The band of the antisymmetric Si-O stretch of O bonded to two Si (one mode per cell) at the reacting site before the step O-SiMe3* + Al2Me6 → O-Al2Me5* + SiMe4 (earlier: SiMe3(NMe2) binds at O-H and loses NMe2 as HNMe2) on α-cristobalite SiO2(101) slab bearing 4.9 single silanols (≡Si-OH) per square nanometer of surface (computational cell 1.6 nm² in area) was studied in DFT (PBEsol) (remark: not checked against measurements; rough, from few k-points), where its infrared intensity per cell, sum of the two in-plane polarizations equals 18 km/mol.

the reactant complex of the gas-phase protolysis ZrCl4 + CH3CH(CH3)OH → Zr(CH3CH(CH3)O)Cl3 + HCl (singlet) was studied in ωB97X-D3(BJ), where its S_rel (298 K, 1 bar, separated reactants as zero) equals -162.2 J/(mol K) and its sum of Hirshfeld charges on the atoms of the first reactant equals -0.25 e.

Within HSE06-D3(BJ)//r2SCAN+rVV10, the etch step F2(g) → F (on a further Br) + F (on the site's neighbour Br), with the surface's Si-Br parted (the first reaction of F2 near the Si-Si back bond of (*Si)2SiBr2; once the site has reacted with 1 Br2) on Br/Si(100)-(2×1) with Br-Si-Si-Br dimers (simulation box with 1.18 nm² in-plane area) (remark: not checked against measurements; includes the strain of a crowded layer; one ligand starts as a bridge to another atom) is found to have an energy change on adsorption of the intact reactant (negative if bound) of 0.16 eV and an energy of reaction (infinitely separated reactants to product) of -1.70 eV.

Migration of the vanadium interstitial in iridium monosilicide (space group Pnma, #62) (cell setting with b < a < c) was studied in RPBE on r2SCAN geometries (remark: not checked against measurements), where its migration barrier in all three dimensions equals 1.58 eV and its solution energy at the highest saddle point, relative to bulk V equals 3.04 eV.